Simulation summary

We ran r2SCAN+rVV10 on Na5VWSe8 in C2 and found that its mass per unit volume is 4.05 g/cm^3, its energy relative to competing phases is 40 meV atom⁻¹ and its cohesive energy per atom is 3.63 eV per atom.

We ran DFT-r2SCAN on CsPaAs$_2$ in #164 and found that its mass per unit volume is 6.30 g/cm^3, its energy relative to competing phases is 46 meV atom⁻¹ and its cohesive energy per atom is 4.16 eV per atom.

We ran r2SCAN+rVV10 on ZnIn2SiP4 in I-42m and found that its mass per unit volume is 4.22 g/cm^3 and its cohesive energy per atom is 3.59 eV per atom.

We ran r2SCAN+rVV10 on CsAgHg$_2$Si$_2$Te$_6$ in #2 and found that its mass per unit volume is 5.72 g/cm^3, its energy relative to competing phases is 17 meV atom⁻¹ and its cohesive energy per atom is 2.82 eV per atom.

When KNaSr$_8$Sn$_2$Se$_6$S$_2$ in #59 is calculated with DFT-r2SCAN, the mass per unit volume is 4.07 g/cm^3 and the cohesive energy per atom is 4.13 eV per atom.

We ran r2SCAN+rVV10 on Tl$_3$CdICl$_4$ in #12 and found that its mass per unit volume is 5.89 g/cm^3, its energy relative to competing phases is 53 meV atom⁻¹ and its cohesive energy per atom is 2.82 eV per atom.

When Li$_5$Ni$_8$Cu$_3$Bi$_8$ in #166 is calculated with r2SCAN+rVV10, the mass per unit volume is 9.35 g/cm^3, the cohesive energy per atom is 3.41 eV per atom and the DOS at the Fermi level is 0.45 per eV per atom.

We ran revTPSS on OsPd$_{12}$Pt$_{12}$Cu$_7$ in #221 and found that its mass per unit volume is 15.71 g/cm^3 and its DOS at the Fermi level is 1.19 per eV per atom.

When HoSc$_3$Se in #57 is calculated with DFT-r2SCAN, the mass per unit volume is 5.07 g/cm^3, the energy relative to competing phases is 20 meV atom⁻¹ and the DOS at the Fermi level is 0.68 per eV per atom.

When Nb$_5$CuSn$_4$ in #123 is calculated with r2SCAN+rVV10, the mass per unit volume is 8.47 g/cm^3, the energy relative to competing phases is 290 meV atom⁻¹, the cohesive energy per atom is 5.10 eV per atom and the DOS at the Fermi level is 0.75 per eV per atom.

We ran DFT-r2SCAN on Rb$_2$Ba$_3$Mo$_3$Re$_2$O$_{20}$ in #82 and found that its mass per unit volume is 4.87 g/cm^3, its energy relative to competing phases is 22 meV atom⁻¹ and its cohesive energy per atom is 5.67 eV per atom.

When Mg2Nb2C in P-3m1 is calculated with DFT-r2SCAN, the mass per unit volume is 4.75 g/cm^3, the cohesive energy per atom is 5.07 eV per atom and the DOS at the Fermi level is 0.356 per eV per atom.